DFT results

HgGaN3O6 (R3); HSE06 hybrid DFT (remark: doubtful); directionally averaged hole effective mass (harmonic mean) 1.389 m_0
Ca2Ti2SnO8 (C2/m), +3% uniaxial strain along [001], other dimensions held; DFT (PBEsol); directionally averaged hole effective mass (harmonic mean) 2.508 m_0; axial stress under uniaxial loading (tensile positive) 7.178 GPa
orthorhombic CdRb2Ge (Cmcm), cell parameters taken from Rb2CdPb; HSE06 hybrid DFT; mean nearest-neighbour (NN) spacing 3.275 Å; ⟨d⟩ from the Ge site to its 2 NNs 2.656 Å
trigonal TiHf3S4Se4 (P-3m1), (0001) plane strained biaxially by +1%; HSE06+D3(BJ); computed bandgap energy 0.63 eV